Crystal, Symmetry, Theory, Result
Ge2 K1 O6 Tl1, C2/c, DFT (r2SCAN), principal component of the electric field gradient at the germanium site -7.56 ×10²¹ V/m²; (Vxx − Vyy)/Vzz at the Ge site 0.30; magnitude of the Ge quadrupole coupling constant 35.8 MHz; highest zero-field quadrupole resonance frequency of the Ge nuclei 5.93 MHz
O6 Sc2 Se1, P321, hybrid DFT (HSE06), computed E_gap 4.2 eV
Mg2 Na3 Pa1 Te6, C2/m, r2SCAN+rVV10, Bader volume averaged over Na sites 10.0 Å³; Bader volume averaged over Mg sites 6.9 Å³; Bader volume averaged over Pa sites 21.9 Å³; Bader volume averaged over Te sites 48.1 Å³
Ge1 Ni9 Ta2, P4/mmm, DFT (r2SCAN), L* (CIELAB colour) 81; colour parameter a* 1; CIELAB yellow-blue coordinate b* -2; colour coordinate C* (CIELAB) 2